Calculated properties

Cs2CeBr6 (P-3m1, no. 164)
functional: DFT-HSE06
heat of formation: -2.00 eV/atom

SrZrN2 (Imma, no. 74)
functional: DFT-r2SCAN
heat of formation: -1.30 eV/atom

Ti4TaRu5 (P4/mmm, no. 123)
functional: AM05
remark: doubtful: it includes the strain energy of another functional's geometry
heat of formation: -0.67 eV/atom

MgAg2SnTe2Se2 (Fmm2, no. 42)
functional: DFT (LDA)
remark: doubtful: it includes the strain energy of another functional's geometry
heat of formation: -0.28 eV/atom

ordered HfTe0.5Se2.5 (Pm, no. 6)
functional: HSE06+D3(BJ)
heat of formation: -1.14 eV/atom

CaPd4In2Sn (R-3m, no. 166)
functional: DFT (LDA)
remark: doubtful: it includes the strain energy of another functional's geometry
heat of formation: -0.60 eV/atom

ordered CrTeBr0.5I0.5 (Pmm2, no. 25), 2D sheet, 1 layer thick
functional: r2SCAN+rVV10
remark: doubtful: it includes the strain energy of another functional's geometry
heat of formation: -0.67 eV/atom

ScZrZn2 (Fm-3m, no. 225)
functional: DFT (LDA)
remark: doubtful: it includes the strain energy of another functional's geometry
heat of formation: -0.31 eV/atom

NbAuSe2 (P63/mmc, no. 194)
functional: vdW-DF3-opt2
remark: doubtful: it includes the strain energy of another functional's geometry
heat of formation: -0.58 eV/atom

FeCo3Ni2 (C2/m, no. 12)
functional: PET-OMat-S (machine-learned potential)
heat of formation: -0.01 eV/atom

CsRb2Ag3P2 (R-3m, no. 166)
functional: DFT (LDA)
heat of formation: -0.36 eV/atom

SrPbZn2O2S2 (P3m1, no. 156)
functional: SevenNet-0 (machine-learned potential)
remark: doubtful: it includes the strain energy of another functional's geometry
heat of formation: -1.39 eV/atom

VHf2Se6 (P-31m, no. 162)
functional: DFT (LDA)
remark: doubtful: it includes the strain energy of another functional's geometry
heat of formation: -1.05 eV/atom

Hf3Ti2C2N3 (Imm2, no. 44)
functional: DFT-HSE06
remark: doubtful: it includes the strain energy of another functional's geometry
heat of formation: -1.51 eV/atom

MnFe2Ni3 (Amm2, no. 38)
functional: DFT (LDA)
remark: doubtful: it includes the strain energy of another functional's geometry
heat of formation: 0.08 eV/atom

ZrNbSn2Te4Se4 (Pm, no. 6)
functional: r2SCAN+D3(BJ)
heat of formation: -0.61 eV/atom

NiAgCu2Al6 (Cm, no. 8)
functional: DFT-r2SCAN
heat of formation: -0.26 eV/atom

Nb2CoAl3 (P63/mmc, no. 194)
functional: MS-PBEl
remark: doubtful: it includes the strain energy of another functional's geometry
heat of formation: -0.45 eV/atom

CuAgB2F10 (P4)
functional: optB86b-vdW
remark: doubtful: it includes the strain energy of another functional's geometry
heat of formation: -2.23 eV/atom

Mg4SnSb (P4/mmm, no. 123)
functional: PET-OMat-S (machine-learned potential)
heat of formation: -0.19 eV/atom

Cd4SnS4Se (R3m, no. 160)
functional: DFT-PBEsol
heat of formation: -0.53 eV/atom

MnFe2Co3 (Cmmm, no. 65)
functional: DFT-PBEsol
heat of formation: 0.07 eV/atom

Co3Ni2Ag3 (Cmmm, no. 65)
functional: DFT-HSE06
remark: doubtful: it includes the strain energy of another functional's geometry
heat of formation: 0.22 eV/atom

InHBr (C2/m)
functional: DFT-r2SCAN
heat of formation: -0.53 eV/atom